Computed values

Formula & Symmetry & Theory & Volume [Å³ per atom] \\
\hline
orthorhombic Na$_2$Ra$_4$W$_2$O$_{11}$ & Amm2, no. 38 & DFT-r2SCAN & 16.4 \\
hexagonal HfNbCAs & P$\bar{6}$m2, no. 187 & DFT-r2SCAN & 15.0 \\